We ran PET-OMat-S (machine-learned potential) on the Ta-V compound Ta$_5$V$_2$ in R$\bar{3}$m, no. 166 and found that its ΔH$_f$ is 0.0 eV atom⁻¹. When C15 HfW$_2$ in Fd$\bar{3}$m, no. 227 is calculated with PET-OMAD-S (machine-learned potential), the aggregate compressional wave velocity V$_P$ is 4.373 km/s, the polycrystalline transverse sound velocity is 2.193 km/s and the Debye temperature from elastic wave velocities is 279.9 K. We ran DFT-PBEsol on the calcium zirconium nitride CaZrN$_2$ in P4/nmm, no. 129 and found that its incompressibility is 121 GPa. We ran MACE-MPA-0 (machine-learned potential) on the sodium manganese tin selenide Na$_2$MnSnSe$_4$ in I$\bar{4}$, no. 82 (remark: doubtful: it relaxed to a cell whose proportions differ from the given one's by over 8%) and found that its average volume per atom is 30 Å^3/atom. When the K-Mg-Bi compound KMgBi in P4/nmm, no. 129 is calculated with PET-OMAD-S+D3(BJ) (machine-learned potential), the lowest Γ-point phonon frequency excluding acoustic modes (imaginary reported as negative) is 53.52 cm-1. We ran DFT (r2SCAN) on ordered Hf$_2$TiSi$_{0.5}$Ge$_{1.5}$ in Amm2, no. 38 (+1.2% uniaxial strain parallel to [100]) and found that its lattice parameter a is 3.783 Å, its lattice parameter b is 9.711 Å, its unit cell dimension c is 9.689 Å, its density is 9.852 g/cm^3, its average nearest-neighbour interatomic distance is 2.625 Å and its shortest Ge nearest-neighbour distance is 2.516 Å. We ran MACE-MPA-0 (machine-learned potential) on the Fe-Co-Zn compound Fe$_2$Co$_3$Zn in P$\bar{3}$m1, no. 164 and found that its G$_H$ is 86.65 GPa, its Young's modulus (Voigt–Reuss–Hill average) is 226.7 GPa, its elastic stiffness c11 is 343.4 GPa, its elastic stiffness c12 is 141.2 GPa, its elastic stiffness c13 is 109.6 GPa and its elastic stiffness c33 is 367.5 GPa. We ran DFT (r2SCAN) on the Y-Re-Co compound YReCo$_4$ in F$\bar{4}$3m, no. 216 and found that its density is 10.28 g/cm^3, its average nearest-neighbour interatomic distance is 2.573 Å, its lattice parameter a is 6.912 Å and its mean distance d$_{avg}$ of the 6 nearest atoms from the Co site is 2.444 Å. When BiBrCaTe$_2$ in C2/m, no. 12 is calculated with MACE-MPA-0 (machine-learned potential), the G$_H$ is 8.14 GPa, the Young's modulus (Voigt–Reuss–Hill average) is 21.02 GPa, the ν (Hill average) is 0.291, the aggregate compressional wave velocity V$_P$ is 2.343 km/s, the polycrystalline transverse sound velocity is 1.272 km/s and the Debye temperature from elastic wave velocities is 125.1 K. We ran DFT (r2SCAN) on Ir2PtGa3 in P4/mmm and found that its calculated electronic band gap is 0.0 eV. We ran HSE06+D3(BJ) on Sn2TiSe5S in Cm and found that its calculated electronic band gap is 0.5 eV. When the Nb-W-Mo compound Nb$_3$W$_4$Mo in P4/mmm, no. 123 is calculated with vdW-DF-C09, the electronic DOS in a window of about ±0.2 eV centered on the Fermi energy is 0.494 states/eV per atom.